| crystal | symmetry | theory | result |
|---|---|---|---|
| C6H7NS | Pc | r2SCAN+rVV10 | average second-order on-site IFC of C atoms 759 N/m; average second-order on-site IFC of H atoms 219 N/m; average second-order on-site IFC of N atoms 857 N/m; average second-order on-site IFC of S atoms 186 N/m |
| Cu2CoSiO5 | C2/m | r2SCAN+U | average second-order on-site IFC of Cu atoms 214 N/m; average second-order on-site IFC of Co atoms 159 N/m; average second-order on-site IFC of Si atoms 688 N/m; average second-order on-site IFC of O atoms 269 N/m |
| Tl2Pt(CN)4 | P21/c | r²SCAN | average second-order on-site IFC of Tl atoms 28 N/m; average second-order on-site IFC of Pt atoms 433 N/m; average second-order on-site IFC of C atoms 737 N/m; average second-order on-site IFC of N atoms 612 N/m |
| YFe3 | P63/mmc | r²SCAN | average second-order on-site IFC of Y atoms 121 N/m; average second-order on-site IFC of Fe atoms 113 N/m |